Simulation summary

MgPtCuIn (F-43m), Pd substituting for Cu, 1 in 8 / MS-B86bl (remark: doubtful: it includes the strain energy of another functional's geometry) / substitutional energy -1.05 eV
B2 NiMn, Zn_Ni defect, sublattice concentration 1/16 / MACE-MPA-0 (machine-learned potential) / substitutional energy 0.30 eV